First-principles data

Task: estimate the PBEsol result for a (001) film of BaMgAg (about 9 Å thick (on the ordered crystal's own axes), with Eu for the outermost Ba).
Answer: total magnetic moment per atom 1.19 μB per atom

Q: What does EAM (force field) give for WAu4 (I4/m)?
A: The elastic stiffness constant C44 is 42.84 GPa, the frequency of the highest optical mode at Γ in the computed cell is 119.3 1/cm, the Voigt-Reuss-Hill Poisson ratio ν_VRH is 0.416, the longitudinal acoustic velocity (polycrystalline average) is 3.265 km/s, the aggregate shear-wave velocity V_S is 1.236 km/s and the Debye temperature (elastic) is 161.2 K.

Task: estimate the N12-SX result for HfPtSi (Pnma).
Answer: computed E_LUMO − E_HOMO 0.000 eV

Task: estimate the HSE06 result for a Cl-on-S substitution (ClS) (site 4 of 7) in HgZn7S7Te (Pm) (14.3% Cl).
Answer: computed largest energy gap near the Fermi level 0.495 eV and computed E_LUMO − E_HOMO 0.000 eV

Q: What does r2SCAN give for Y3CoTe (P2_1/m)?
A: The volume per atom is 26.0 Å3/atom.

Task: estimate the PBEsol result for a (100)-oriented Cr5Co surface (Cmmm) (5.9 Å film) (remark: doubtful).
Answer: surface formation energy 3.35 J m⁻²

Task: estimate the r2SCAN result for a (11-20) thin film of LaFe2Si (about 8 Å thick (on the ordered crystal's own axes), with Os for the outermost Fe).
Answer: mean density of states in a window of roughly ±0.2 eV centred on E_F 0.620 states/eV per atom, DOS spin polarization near E_F -16.15 % and maximum site-projected spin moment 2.440 Bohr magnetons

Q: What does LDA give for AuAlTe2 (I-42d)?
A: The G_VRH is 18.38 GPa, the VRH-averaged elastic modulus E is 50.24 GPa, the elastic stiffness constant C11 is 79.26 GPa, the elastic stiffness constant C12 is 55.63 GPa, the elastic stiffness constant C13 is 54.92 GPa and the elastic stiffness constant C33 is 75.74 GPa.

Task: estimate the PBEsol result for BaCF (C2/m).
Answer: E_f -1.89 eV/atom

Q: What does r2SCAN give for TaCo (P2_1/m)?
A: The mean density of states in a window of roughly ±0.4 eV centred on E_F is 0.554 states/eV per atom.

Q: What does PET-OMat-S (machine-learned potential) give for Fe13CoIr2 (P4/mmm)?
A: The elastic stiffness constant C44 is 112.0 GPa, the frequency of the highest optical mode at Γ in the computed cell is 302.0 1/cm, the mixing energy relative to Fe13Ir3 and Fe13Co3 in the P4/mmm structure is -2.124 meV per atom, the Voigt-Reuss-Hill Poisson ratio ν_VRH is 0.263, the longitudinal acoustic velocity (polycrystalline average) is 5.180 km/s and the aggregate shear-wave velocity V_S is 2.939 km/s.

Q: What does HSE06 give for a Cu-on-Ni substitution (CuNi) in UNi4Zn (F-43m) (1 in 16) (remark: doubtful: it includes the strain energy of another functional's geometry)?
A: The substitution energy E_sub is 0.46 eV.

Q: What does PET-OMat-S (machine-learned potential) give for Pt2NiAl3 (R3m)?
A: The E_f is -0.67 eV/atom.

Q: What does r2SCAN give for a neutral Ag vacancy in Ag4SnSe5 (I4/m) (40-atom cell)?
A: The average outward displacement of the defect's nearest neighbors is 0.110 angstrom and the largest displacement of a host atom is 0.192 angstrom.

Q: What does HSE06 give for a (110)-oriented L21 ScNi2Ga surface (6.3 Å film)?
A: The computed band-gap energy is 0.00 eV.

Q: What does HSE06 give for LiNiSO4F (P-1)?
A: The computed largest energy gap near the Fermi level is 5.651 eV, the computed E_LUMO − E_HOMO is 5.651 eV and the maximum site-projected spin moment is 1.788 Bohr magnetons.

Q: What does N12 give for a (100)-oriented orthorhombic lanthanum ytterbium oxide surface (Pnma) (12.0 Å film) (remark: doubtful: it includes the strain energy of another functional's geometry)?
A: The surface formation energy is 1.04 J m⁻².

Q: What does r2SCAN+D4 give for a neutral As vacancy (VAs) in In3AlP2As2 (C2) (32-atom cell, from the pure elements)?
A: The E_f is 3.12 eV.

Task: estimate the PET-MAD-S 1.6 (machine-learned potential) result for tetragonal lithium lutetium fluoride.
Answer: volume per atom 11.4 Å3/atom

Q: What does HSE06 give for a Zr-on-La substitution (ZrLa) in La2NiCuGe2 (P-6m2) (1 in 8)?
A: The mean density of states in a window of roughly ±0.4 eV centred on E_F is 0.431 states/eV per atom.

Task: estimate the PBEsol result for a (110)-oriented FeNi5 surface (Pmmm) (6.0 Å film).
Answer: E_vac − E_F 5.13 eV

Task: estimate the r2SCAN result for HfTa2Te6 (C2/m).
Answer: mean density of states in a window of roughly ±0.2 eV centred on E_F 0.534 states/eV per atom

Q: What does HSE06 give for a (010)-oriented NiAgSe3 surface (C2/m) (11.6 Å film)?
A: The computed band-gap energy is 0.00 eV.

Q: What does LDA give for a neutral H interstitial in YSc2InN (P4/mmm) (30-atom cell)?
A: The mean density of states in a window of roughly ±0.4 eV centred on E_F is 0.465 states/eV per atom.